## orthorhombic Pd2GeSi [Pmn21, No. 31]
PET-OMat-S (machine-learned potential) results
frequency of the lowest Γ-point optical mode (negative values denote imaginary frequencies): 82.76 cm-1

## IrSbTe [Pca21], (100) surface, 16.0 Å film
HSE06@PBE results
electron affinity (EA): 4.45 eV

## Au2CuSn3 [P-3m1], (10-10) surface, 7.4 Å film
PET-OMAD-S (machine-learned potential) results
surface energy σ: 0.71 J m-2

## tetragonal Hf-Ag-Cd compound Hf2AgCd [P4mm, No. 99], neutral Cd_i center, biaxially strained by -1.5% in the (001) plane, cell of 32 atoms
vdW-DF-C09 results
density of states within about 0.4 eV of the Fermi energy: 0.499 states/eV per atom